DFT results

We ran r²SCAN+rVV10 on the reaction Ge2H6(g) → GeH3* + GeH3* (dissociative adsorption) at two neighbouring top atoms (bare Si and bare Si) on Si(111) surface with all other surface sites capped by H (slab model with a 1.15 nm² lateral cell) and found that its shorter of the two new Ge-Si bond distances in the product is 2.38 angstrom and its interatomic distance of the longer of the two new Ge-Si bonds after the reaction is 2.38 angstrom.